Computed values

protonolysis channel of the gas-phase RhF6 + CH3C(O)OH reaction leading to Rh(CH3C(O)O)F5 + HF
functional: r2SCAN-D4//ωB97X-D3(BJ)
remark: the same calculation in ωB97M-V missed its lab check on transition metals' reaction enthalpies
enthalpy change from reactants to products at 298 K: -39.8 kJ mol⁻¹

gas-phase oxidative addition of SiH2Cl2 to IrH(PF3)3 to form IrH2(SiHCl2)(PF3)3
functional: PBE0-D3(BJ)//ωB97X-D3(BJ)
remark: the same calculation in ωB97M-V missed its lab check on transition metals' reaction enthalpies
enthalpy change from reactants to products at 298 K: -175.0 kJ mol⁻¹

gas-phase reaction NbH3F2 + H2 → NbH4F + HF
functional: CCSD(T)//ωB97X-D3(BJ)
remark: the same calculation in ωB97M-V missed its lab check on transition metals' reaction enthalpies
enthalpy change from reactants to products at 298 K: 219.6 kJ mol⁻¹

vapor-phase protolysis WOCl4 + CH3C(O)OH -> WO(CH3C(O)O)Cl3 + HCl
functional: ωB97M-V//ωB97X-D3(BJ)
remark: this method missed its lab check on transition metals' reaction enthalpies
enthalpy change from reactants to products at 298 K: -23.9 kJ mol⁻¹
reaction free energy ΔG at 100 °C and 1 bar: -14.1 kJ mol⁻¹
reaction free energy ΔG at 200 °C and 1 bar: -11.4 kJ mol⁻¹
reaction free energy ΔG at 300 °C and 1 bar: -8.9 kJ mol⁻¹
reaction free energy ΔG at 400 °C and 1 bar: -6.4 kJ mol⁻¹